Computed values

Calculations on lanthanum-doped wurtzite Al₀.₆₇Sc₀.₃₃N (16.7% of cation sites) (film orientation (0001), -2% biaxial strain, Al₂₄Sc₁₆La₈N₄₈ simulation cell, one quasi-random structure) with LDA (remark: the same calculation in r2SCAN+rVV10 missed its lab check) yield an electromechanical coupling coefficient k_t² of 10.6 %.
Calculations on B4 AlN with 4.17% cation deficiency and 4.17% nitrogen deficiency in the form of charge-compensating vacancies (Al₄₆N₄₆ cell at its equilibrium lattice parameters) with HSE06 (remark: the same calculation in r2SCAN+rVV10 missed its lab check) yield an electromechanical coupling coefficient k_t² of 7.9 %.
With HSE06, we obtain for Sr-Sn co-doped wurtzite GaN with 12.5% Sr and 12.5% Sn on the cation sites (zero stress, one Ga₃₆Sr₆Sn₆N₄₈ special quasirandom structure (SQS)) (remark: not checked against measurements) an electromechanical coupling coefficient k_t² of 2.0 %.
With r²SCAN+rVV10, we obtain for magnesium-doped wurtzite ZnO (50% of cation sites) (film orientation (0001), 0% biaxial strain, Zn₂₄Mg₂₄O₄₈ simulation cell, one quasi-random structure) (remark: not checked against measurements) an electromechanical coupling coefficient k_t² of 16.0 %.
With PBEsol, we obtain for gadolinium-doped wurtzite GaN (16.7% of cation sites) (film orientation (0001), 0% biaxial strain, Ga₄₀Gd₈N₄₈ simulation cell, one quasi-random structure) (remark: not checked against measurements) an electromechanical coupling coefficient k_t² of 4.3 %.
With r2SCAN, we obtain for Mg-Zr co-doped wurtzite GaN with 16.7% Mg and 16.7% Zr on the cation sites (film orientation (0001), +2% biaxial strain, Ga₃₂Mg₈Zr₈N₄₈ simulation cell, one quasi-random structure) (remark: not checked against measurements) an electromechanical coupling coefficient k_t² of 16.4 %.
Calculations on Sr-Sn co-doped wurtzite GaN with 25% Sr and 25% Sn on the cation sites (zero stress, one Ga₂₄Sr₁₂Sn₁₂N₄₈ special quasirandom structure (SQS)) with HSE06 (remark: not checked against measurements) yield an electromechanical coupling coefficient k_t² of 4.2 %.
With r2SCAN, we obtain for Zn-Hf co-doped wurtzite GaN with 8.33% Zn and 8.33% Hf on the cation sites (film orientation (0001), 0% biaxial strain, Ga₄₀Zn₄Hf₄N₄₈ simulation cell, one quasi-random structure) (remark: not checked against measurements) an electromechanical coupling coefficient k_t² of 3.2 %.
With r²SCAN+rVV10, we obtain for wurtzite AlN doped with Ca on 12.5% of cation sites and charge-compensated by vacancies on 4.17% of the N sites (zero stress, one Al₄₂Ca₆N₄₆ special quasirandom structure (SQS)) (remark: this method missed its lab check) an electromechanical coupling coefficient k_t² of 9.3 %.
With r²SCAN+rVV10, we obtain for lutetium-doped wurtzite AlN (33.3% of cation sites) (film orientation (0001), +2% biaxial strain, Al₃₂Lu₁₆N₄₈ simulation cell, one quasi-random structure) (remark: this method missed its lab check) an electromechanical coupling coefficient k_t² of 23.4 %.
With PBEsol, we obtain for wurtzite AlN with Zn on 25% of the cation sites and Sn on 25% of the cation sites (stress-free, one quasi-random Al24Zn12Sn12N48 cell) (remark: the same calculation in r2SCAN+rVV10 missed its lab check; the gap is narrow, which makes responses unsure) an electromechanical coupling coefficient k_t² of 5.0 %.
Calculations on wurtzite GaN with Sc on 41.7% of the cation sites (stress-free, one quasi-random Ga28Sc20N48 cell) with HSE06 (remark: not checked against measurements) yield an electromechanical coupling coefficient k_t² of 12.4 %.
Calculations on wurtzite AlN with 2.08% Mg on the cation sublattice and 2.08% O on the anion sublattice (zero stress, one Al₄₇MgN₄₇O special quasirandom structure (SQS)) with PBEsol (remark: the same calculation in r2SCAN+rVV10 missed its lab check) yield an electromechanical coupling coefficient k_t² of 7.9 %.
With PBEsol, we obtain for boron-doped wurtzite Al₀.₆₇Sc₀.₃₃N (2.08% of cation sites) (zero stress, one Al₃₁Sc₁₆BN₄₈ special quasirandom structure (SQS)) (remark: the same calculation in r2SCAN+rVV10 missed its lab check) an electromechanical coupling coefficient k_t² of 25.1 %.
With PBEsol, we obtain for wurtzite GaN with Sc on 41.7% of the cation sites, with the dopants filling whole columns along c (stress-free, Ga28Sc20N48 cell) (remark: not checked against measurements) an electromechanical coupling coefficient k_t² of 12.7 %.
With LDA, we obtain for wurtzite AlN with In on 12.5% of the cation sites and Y on 12.5% of the cation sites (stress-free, one quasi-random Al36In6Y6N48 cell) (remark: the same calculation in r2SCAN+rVV10 missed its lab check) an electromechanical coupling coefficient k_t² of 9.9 %.